Simulation summary

Sc2Ru3Pt in R-3m; PBEsol+SOC; electronic density of states near the Fermi level (within about 0.2 eV) 0.768 states/eV per atom
W₄TaN₅ in P6̄m2; HSE06; electronic density of states near the Fermi level (within about 0.2 eV) 0.340 states/eV per atom
Nb₅Mo₃ in Pmm2; r²SCAN+SOC; electronic density of states near the Fermi level (within about 0.2 eV) 0.750 states/eV per atom
Mo₅RuCuAl in Pmm2; HSE06; electronic density of states near the Fermi level (within about 0.2 eV) 0.444 states/eV per atom
tantalum diselenide (TaSe₂) in R3̄m; HSE06+D3(BJ); electronic density of states near the Fermi level (within about 0.2 eV) 0.412 states/eV per atom; ⟨vF⟩ 6.486 10⁵ m/s
RhPd in I4₁/amd; r²SCAN+SOC; electronic density of states near the Fermi level (within about 0.2 eV) 1.635 states/eV per atom
NbWS₃Se in P3m1; LDA; electronic density of states near the Fermi level (within about 0.2 eV) 0.509 states/eV per atom
AuAg3 in I4/mmm; AM05; electronic density of states near the Fermi level (within about 0.2 eV) 0.266 states/eV per atom; ⟨vF⟩ 12.93 10⁵ m/s
LaY₂NC₂ in P3̄m1, +1% biaxial strain parallel to (0001); r²SCAN-L; electronic density of states near the Fermi level (within about 0.2 eV) 1.074 states/eV per atom; ΔE vs. the undeformed cell 2.616 meV per atom; mean in-plane normal stress in the tension-positive convention 2.281 GPa
NbMo₅PtIr in Pmm2; r²SCAN; electronic density of states near the Fermi level (within about 0.2 eV) 1.127 states/eV per atom
Sc3ZrSb2 in P-4m2; r²SCAN; electronic density of states near the Fermi level (within about 0.2 eV) 0.747 states/eV per atom; intraband plasma frequency ωp (isotropic average) 2.726 eV; unscreened plasma energy in the basal plane 3.126 eV; intraband plasma frequency ωp (E ∥ c) 1.659 eV; (ρλ)_avg over directions 21.45 10⁻¹⁶ Ω m²; (ρλ)_ab 16.43 10⁻¹⁶ Ω m²
Zn₃SnSeTe₃ in P4/mmm; r²SCAN; electronic density of states near the Fermi level (within about 0.2 eV) 0.204 states/eV per atom
marcasite osmium dinitride; SCAN+rVV10; electronic density of states near the Fermi level (within about 0.2 eV) 0.203 states/eV per atom
VGa in Cmcm, -0.75% biaxial strain parallel to (001); PBEsol; electronic density of states near the Fermi level (within about 0.2 eV) 0.539 states/eV per atom; ⟨vF⟩ 2.775 10⁵ m/s; ΔE vs. the undeformed cell 1.124 meV per atom; mean in-plane normal stress in the tension-positive convention -1.900 GPa
SrLaAuGa in F4̄3m; SCAN; electronic density of states near the Fermi level (within about 0.2 eV) 0.658 states/eV per atom; ⟨vF⟩ 5.048 10⁵ m/s
Rh₂CoAl₃ in P4/mmm; PBEsol; electronic density of states near the Fermi level (within about 0.2 eV) 0.300 states/eV per atom; spin polarization near the Fermi level 15.69 %; shear modulus (VRH average) 115.2 GPa; E_VRH 291.0 GPa; elastic stiffness constant C11 329.4 GPa; elastic stiffness constant C12 145.3 GPa
Mo₆GeSi in Pm3̄; HSE03; electronic density of states near the Fermi level (within about 0.2 eV) 0.380 states/eV per atom
TiW₂NbC₄ in Pmm2; r²SCAN+SOC; electronic density of states near the Fermi level (within about 0.2 eV) 0.371 states/eV per atom
HfCrPt₄ in Pmmm; optB86b-vdW+SOC (remark: not the ground state); electronic density of states near the Fermi level (within about 0.2 eV) 0.706 states/eV per atom; maximum site-projected spin moment 1.993 μB; maximum on-site orbital magnetic moment (absolute value) 0.055 μB
BaCu2InS4 in I-42m; TPSS; electronic density of states near the Fermi level (within about 0.2 eV) 0.422 states/eV per atom
BaCuSn₃ in I4mm, -1% biaxial strain parallel to (100); optB88-vdW; electronic density of states near the Fermi level (within about 0.2 eV) 0.308 states/eV per atom; ΔE vs. the undeformed cell 0.831 meV per atom; mean in-plane normal stress in the tension-positive convention -0.511 GPa
BaCd₂AgGe in I4mm; vdW-DF-C09; electronic density of states near the Fermi level (within about 0.2 eV) 0.368 states/eV per atom
SrZrPd₂ in P4/mmm, -0.5% biaxial strain parallel to (001); PBEsol; electronic density of states near the Fermi level (within about 0.2 eV) 0.658 states/eV per atom; ⟨vF⟩ 4.045 10⁵ m/s; ΔE vs. the undeformed cell 0.530 meV per atom; mean in-plane normal stress in the tension-positive convention -0.724 GPa
Ti₅Ta in P1̄; PBEsol; electronic density of states near the Fermi level (within about 0.2 eV) 1.516 states/eV per atom; shear modulus (VRH average) 38.44 GPa; E_VRH 104.6 GPa; isotropic Poisson ratio (VRH) 0.360; longitudinal sound velocity vl (polycrystalline) 5.037 km s⁻¹; vt (polycrystal) 2.355 km s⁻¹